First-principles data

- IrCo2Al (P4/mmm), (110) surface, 9.2 Å film: r2SCAN mean nearest-neighbour (NN) spacing 2.509 Å, slab thickness d between the centres of the outermost atoms 7.978 Å, minimum interatomic distance 2.481 Å
- BaAgSb, film with its surfaces parallel to the (100) planes, ca. 7 Å thick, in the ordered crystal's own setting, outermost Ag sites occupied by Li: PBEsol mean nearest-neighbour (NN) spacing 2.925 Å, vertical distance between the top and bottom atoms 6.110 Å, first-neighbor distance from a substitutional site to the film's host atoms 2.781 Å
- orthorhombic GaAl4AsSb4 (Imm2, #44), (1 0 0) facet, 4.3 Å thick film: HSE06 mean nearest-neighbour (NN) spacing 2.532 Å, slab thickness d between the centres of the outermost atoms 2.945 Å, minimum interatomic distance 2.400 Å
- V2PdAgS4 (P-3m1), (11-20) surface, 6.2 Å film: r2SCAN mean nearest-neighbour (NN) spacing 2.277 Å, slab thickness d between the centres of the outermost atoms 5.050 Å, minimum interatomic distance 2.206 Å
- tetragonal Mg4RhCu (I422, #97), (1 0 0) facet, 6.3 Å thick film: r2SCAN mean nearest-neighbour (NN) spacing 2.598 Å, slab thickness d between the centres of the outermost atoms 5.173 Å, minimum interatomic distance 2.577 Å
- Pt3Ni7 (Pmm2), (110) surface, 8.4 Å film: r2SCAN mean nearest-neighbour (NN) spacing 2.477 Å, slab thickness d between the centres of the outermost atoms 6.522 Å, minimum interatomic distance 2.404 Å
- ZrTiO4 (C2/m), (001) surface, 21.7 Å film: r2SCAN mean nearest-neighbour (NN) spacing 1.936 Å, slab thickness d between the centres of the outermost atoms 21.84 Å, minimum interatomic distance 1.814 Å
- trigonal Hf3ZrC2Sn2 (P3m1, #156), (11-20) facet, 6.6 Å thick film: r2SCAN mean nearest-neighbour (NN) spacing 2.371 Å, slab thickness d between the centres of the outermost atoms 5.069 Å, minimum interatomic distance 2.130 Å